At the r²SCAN ΔSCF level, an In atom (neighbours O at 2.10, 2.11, 2.20 and 2.21 Å; H at 1.82 Å; nearest metal In at 3.24 Å; 1.82 Å from the defect) at an O vacancy holding one H (charge +1; as H on metal; the missing O was bonded to 1 In and 3 Zn; nearest metals Zn at 2.0 Å, Zn at 2.1 Å, Zn at 2.4 Å, In at 2.5 Å and In at 3.0 Å) in amorphous mixed oxide of indium, gallium and zinc in the atomic proportions 3:1:1 (remark: not checked against measurements; a learned potential made the glass; without the cell's charged background, about 0.2 eV higher per unit of positive charge) shows a XPS chemical shift ΔEb of the In 3d level relative to its mean in the defect-free film of 0.23 eV. At the CCSD(T)//PBE0-D3(BJ) level, the gas-phase reaction Ru(PF3)3 → Ru(PF3)2 + PF3 (remark: a ground state's spin is unsure) shows a bond-breaking enthalpy at 298 K of 153.7 kJ/mol. At the transition-state theory on rev-vdW-DF2//r²SCAN+rVV10 level, the reaction Ge2H6(g) → Ge2H5* + H* (dissociative adsorption) at neighbouring atoms of two dimers in one row (bare Ge and bare Ge) on clean Ge(001)-2×1 (2.56 nm² cell) (remark: r2SCAN+rVV10 missed its lab check on barriers) shows a base-10 logarithm of the per-site rate (s⁻¹, per free site) of barrier crossing from the gas at 1 Torr and 300 °C of 0.9, a base-10 logarithm of the per-site rate (s⁻¹, per free site) of barrier crossing from the gas at 1 Torr and 400 °C of 0.9, a base-10 logarithm of the per-site rate (s⁻¹, per free site) of barrier crossing from the gas at 1 Torr and 500 °C of 0.9, a log10 of the rate constant in s⁻¹ from the adsorbed state at 300 °C of 7.8, a log10 of the rate constant in s⁻¹ from the adsorbed state at 400 °C of 8.3 and a log10 of the rate constant in s⁻¹ from the adsorbed state at 500 °C of 8.7. According to PBE0-D3(BJ)/SMD//B3LYP-D4, the aqueous cleavage of the Ge-Ge bond of GeH2(GeH3)-GeH3 (a cluster model of germanium) by two HF (3 further explicit waters, etchant at 1 mol/L, its parts already together, direct path with no adduct) (remark: this method missed its lab check) has a free energy of the pre-reaction complex with respect to the isolated reactants at 25 °C of 30.6 kJ/mol, a Gibbs energy at 25 °C of the activated complex (forming Ge···F, breaking Ge···Ge, transfer of 5 H) minus that of the isolated reactants of 166.8 kJ/mol and a product-complex free energy at 25 °C, referenced to the free reactants of 51.5 kJ/mol. According to HSE, fluorine at an interstitial site adjacent to an aluminum-on-silicon substitution in low quartz (silica) (charge -1, spin 1/2, about C1 symmetry, nucleus: Si with 4 O at 1.63 to 1.70 Å and 1 F at 1.75 Å, 1.7 Å from the atom with the most spin) (remark: the isotropic part lacks core polarization) has a weakest principal silicon-29 hyperfine coupling of 26.7 MHz, an intermediate-magnitude principal value of the ²⁹Si hyperfine tensor of 30.3 MHz and a silicon-29 hyperfine interaction along the principal axis of strongest coupling of 30.6 MHz. At the ωB97M-V/C-PCM//B3LYP-D4 level, the aqueous oxidation of the Si-H bond of Si(SiH3)3-H (a cluster model of silicon) by H2O2 with H3O⁺ (3 more explicit waters, c(etchant) = 1 mol/L, etchant preassembled, oxidation in one step) (remark: this method missed its lab check) shows a free energy of the pre-reaction complex with respect to the isolated reactants at 25 °C of 29.6 kJ/mol and a product-complex free energy at 25 °C, referenced to the free reactants of -388.8 kJ/mol. At the r²SCAN+rVV10 level, the band of the bend of OH bonded to two Al (mixed with the rock of CH3 bonded to Si; the 2nd highest in wavenumber of 3 such; 2 modes per cell) at the reacting site after the step O-H* + SiMe3Cl → O-SiMe3* + HCl on hydroxylated α-Al2O3(0001) with a bridging OH density of 15.3 nm⁻² (lateral cell size 1.4 nm²) (remark: not checked against measurements; the product may have lower forms) shows an IR band intensity per simulation cell (electric field along the surface normal) of 21 km/mol. At the r²SCAN+rVV10 with spin–orbit coupling level, S vacancy filled by NH2 in a freestanding 2H-MoS2 monolayer (remark: such values missed their lab check) shows a trap level Et − Ev (0/+) of 0.60 eV, a donor ionization energy (0/+) of 1.13 eV, a (+1/0) transition level referenced to vacuum of -5.52 eV, an acceptor ionization energy (−/0) of 1.89 eV, a trap depth Ec − Et (−/0) of -0.16 eV and a (0/-1) transition level referenced to vacuum of -4.24 eV. At the r²SCAN+rVV10 level, the reaction Si-O + HF → Si-F + H-O of one molecule with one Si-O bond in Si32C16O48H32 model of organosilicate glass (SiCOH) in which one bridge in four is CH2 (product structure from scission of a representative 1.63 Å bond in a 144° Si–O–Si bridge, target Si originally bound to 4 O, departing O to 2 Si) (remark: the glass is a bond-switching model) shows a Bader atomic charge Q of the attacked silicon centre of 3.28 e, a QTAIM charge of the leaving O atom of -1.49 e, a Bader charge of the molecule-derived F of -0.86 e and an atoms-in-molecules (AIM) net charge of the transferred hydrogen of 0.67 e. At the RPBE//r²SCAN+rVV10 level, the reaction OMe* → O* + CH3* (ligand's decomposition on a metal; following MeOH → OMe* + H) on bare Rh(111) surface (0.99 nm² slab cell) (remark: its electronic state is in doubt; r2SCAN+rVV10's magnetism here may be an artefact) shows a reaction barrier of 1.44 eV and an Ea,rev of 1.34 eV. At the ωB97M(2) with measured sublimation enthalpies and rev-vdW-DF2's formation energy of the solid level, the reaction 3 Mo(CO)6(g) + SiH4(g) → Mo3Si(s) + 18 CO(g) + 2 H2(g) (remark: the same calculation in ωB97M-V missed its lab check) shows a 298 K reaction enthalpy of 7.71 eV. According to r²SCAN+rVV10, the reaction SiH2Cl* → SiH2* + Cl* (decomposition of an adsorbed fragment; the group's Cl moves to a surface Si atom that is three or more bonds from its site, and its Si atom bonds to a surface Si atom that is two bonds from its site) at the two atoms of one dimer (Si-SiH2Cl and Si-Cl) on otherwise clean silicon(001)-2×1, strained by −1.5% in-plane (2.29 nm² slab cell) (remark: a state with two lone dangling bonds may have a lower, spin-polarized form) has a zero-point energy correction to the reaction energy of 0.01 eV. According to a mean-field microkinetic model on rev-vdW-DF2 (worse than guessing on published processes), thermal ALD cycle RuCp(CO)2Et/purge/N2H4/purge for Ru growth on Ru(10-15) (doses: 10 Pa for 2 s then 100 Pa for 10 s, with 5 s purges) (remark: this model missed its lab check; every site acts as a step edge in the model; the precursor already loosens a ligand as it lands; the model has no sink for the precursor's carbon, so any that stays limits growth; no growth of Ru, with solid C favoured; that may be false, as this functional puts deposition too far uphill) has a net Ru growth per cycle at 100 °C of 0.00 atoms/nm², a net Ru growth per cycle at 200 °C of 0.00 atoms/nm² and a net Ru growth per cycle at 300 °C of 0.00 atoms/nm². At the ωB97M-V//r²SCAN+rVV10 level, the reaction NH2* + H* → NH3(g) (recombinative desorption) at two neighbouring top atoms (Ga-NH2 and Ga-H) on otherwise hydrogen-covered (0001) face of GaN subjected to −1.5% strain parallel to the surface (fractional H surface coverage 0.75, slab supercell with 1.02 nm² surface area per side) (remark: r2SCAN+rVV10 missed its lab check on barriers; the surface rearranged as it relaxed) shows a reaction barrier of 1.97 eV, an Ea,rev (from adsorbed products) of 0.62 eV and a maximum uphill energy along the full pathway through desorption, from any state to any later one of 3.19 eV. At the r²SCAN ΔSCF on HSE06 geometries level, an O atom (bonded to 2 Si at 1.62 Å with an angle of 121°; 6.2 Å into the amorphous SiO2 from the interface) in a stack of orthorhombic HfO2(100)/amorphous SiO2 stack (remark: atoms' shifts narrowly missed their lab check; one small model of the interface; includes this model's interface dipole) shows an O 1s XPS chemical shift referenced to the mean line in the interior of the orthorhombic HfO2 of 1.75 eV. According to HISS, an O vacancy holding one H in amorphous In-Ga-Zn oxide (In:Ga:Zn = 4:2:3) (remark: a learned potential made the glass; not checked against measurements; leaves out sites that trap nothing; some of its traps are shallow in r2SCAN, and may ionise in a larger cell) has a SD of the (+1/-1) CTL over sites of 0.27 eV and a site-to-site variation (standard deviation) of the +1/-1 level, after any energetically favourable hop at each charge of 0.23 eV.